Simulation summary

According to HSE06 hybrid DFT, Cl on O's site in amorphous In-Ga oxide (In:Ga = 2:1) (at an O site originally bonded to Ga at 1.86 Å, Ga at 1.94 Å, In at 2.26 Å) (remark: a learned potential made the glass; not checked against measurements; one site in one model; includes a lasting rearrangement of the glass) has a Fermi level, counted upwards from the conduction band minimum, at which the ion takes two electrons and parts into a neutral O vacancy and a distant ion (charge +1) of 1.21 eV.

According to DD-PBE0, the O-site Cl dopant in low-density a-InGaZnO4 (4.75 g/cc) (mean over sites) (remark: a learned potential made the glass; not checked against measurements; the sites that gave a value needn't be typical) has a Fermi level, counted upwards from the conduction band minimum, at which the ion takes two electrons and parts into a neutral O vacancy and a distant ion (charge +1) of -0.59 eV.

At the HISS level, F_O in amorphous In-Zn oxide (In:Zn = 1:2) (at an O site originally bonded to Zn at 1.95 Å, Zn at 1.98 Å, In at 2.17 Å, In at 2.28 Å) (remark: a learned potential made the glass; not checked against measurements; one site in one model; may include the glass's own relaxation) shows a Fermi level, counted upwards from the conduction band minimum, at which the ion takes two electrons and parts into a neutral O vacancy and a distant ion (charge +1) of 0.60 eV.